First-principles data

At the r²SCAN level, monoclinic Ga2O3(11-2) surface shows an ionisation energy of 7.02 eV.
According to r²SCAN, the (010) surface of In4SbAs3 in Pmn21 has an ionisation energy of 4.92 eV.